{"compound": "ZnRh2Mg2", "space_group": "#127", "system": "(1 0 1)-oriented surface, 13.2 Å thick film", "method": "BEEF-vdW", "remark": "doubtful: it includes the strain energy of another functional's geometry", "surface energy σ [J/m²]": 1.55}